First-principles data

| Formula | Symmetry | Case | Functional | Remark | Result |
|---|---|---|---|---|---|
| chromium trichloride | #12 | free-standing 2D crystal, 1L | HSE06 | - | maximum site-projected spin moment 3.003 μ_B |
| CsLuS2(11-20) surface | #194 | t_film = 9.9 Å | PBEsol+D3 | doubtful: it includes the strain energy of another functional's geometry | surface formation energy 0.83 J m-2 |